Computed values

## Sr2PtPd3 (R-3m)
DFT (r2SCAN) results
cell length a: 5.554 angstrom
unit-cell edge length c: 13.55 angstrom
crystal density: 9.491 g cm⁻³
average nearest-neighbor distance: 2.925 angstrom
minimum distance from Sr to its nearest neighbors: 3.236 angstrom
first-shell Sr bond distance (max.): 3.412 angstrom

## Pb2Si (Imma, orthorhombic)
LAK results
mean density of states in a window of roughly ±0.2 eV centred on EF: 0.472 states/eV per atom

## CoCu4Ni (P4/mmm, tetragonal)
DFT (r2SCAN) results
cell length a: 2.477 angstrom
unit-cell edge length c: 10.92 angstrom
crystal density: 9.218 g cm⁻³
average nearest-neighbor distance: 2.477 angstrom

## AlNaTe4Zn2 (I-42m, tetragonal)
hybrid DFT (HSE06) results
average electron effective mass: 0.16 m_e

## Be2SSe2Zn (Cmc2_1, orthorhombic)
hybrid DFT (HSE06) results
computed min. direct gap: 4.460 eV

## RbScO2 (P4/nmm), at 3 GPa
DFT (r2SCAN) results
crystal density: 4.011 g cm⁻³
average nearest-neighbor distance: 2.153 angstrom
closest interatomic contact involving scandium: 1.845 angstrom

## Ni2V3 (I4/mmm, tetragonal), +2% strain along the [001] axis, no transverse cell relaxation
MEAM (force field) results
strain-induced change in total energy: 5.353 meV atom⁻¹
uniaxial stress σ (positive in tension): 6.662 GPa

## CdCl2H2O2Zn (P3m1, trigonal)
DFT (PBEsol) results
average electron effective mass: 0.31 m_e

## Se2Te (C2, monoclinic), +1.6% axial strain in the [010] direction
HSE06+D3 results
remark: doubtful: the k-points may have missed a band edge, or a crossing of bands
computed energy gap: 1.6 eV

## Bi3FeO (Pm-3m, cubic)
DFT (PBEsol) results
remark: not the ground state; doubtful
net magnetization: 0.5 μ_B/atom

## LaPtSi3 (I4mm, tetragonal)
N12 results
mean density of states in a window of roughly ±0.2 eV centred on EF: 0.315 states/eV per atom

## Ag2GaTi (P6_3/mmc, hexagonal)
r2SCAN+SOC results
mean density of states in a window of roughly ±0.2 eV centred on EF: 0.634 states/eV per atom